Simulation summary

At the DFT (r2SCAN) level, CaGa2N2 (calcium gallium nitride) [P63/mmc] shows a high-frequency dielectric constant ε_∞ (r2SCAN) of 7.05.

At the DFT (r2SCAN) level, ordered Rb0.5K0.5TaO3 [Cm] shows a high-frequency dielectric constant ε_∞ (r2SCAN) of 4.85.

At the DFT (r2SCAN) level, Suzuki-type Li6MgBr8 [Fm-3m] shows a high-frequency dielectric constant ε_∞ (r2SCAN) of 3.18.

According to DFT (r2SCAN), Li2MgH4 [Cmmm] has a high-frequency dielectric constant ε_∞ (r2SCAN) of 3.28.

According to DFT (r2SCAN), TlBaI3 [Cmcm] has a high-frequency dielectric constant ε_∞ (r2SCAN) of 4.06.

According to DFT (r2SCAN), TlC2O2 [C2/m] has a high-frequency dielectric constant ε_∞ (r2SCAN) of 3.21.

At the DFT (r2SCAN) level, β-LiRhO2 shows a high-frequency dielectric constant ε_∞ (r2SCAN) of 6.16.

At the DFT (r2SCAN) level, cubic antiperovskite K3AuO shows a high-frequency dielectric constant ε_∞ (r2SCAN) of 4.36.